Simulation summary

β-Si3N4(0001) surface with 6.0 NH2 and 6.0 NH groups per nm², C atom (in a molecule with no bond to the surface; bonded to 3 H and C; one of 3 alike) of intact adsorbed tBuCOOH, θ = 0.67 nm⁻² | r2SCAN+rVV10 | bond length C-H 1.09 Å | bond length C-C 1.53 Å | height above the adsorbate-free surface's top heavy atom 2.7 Å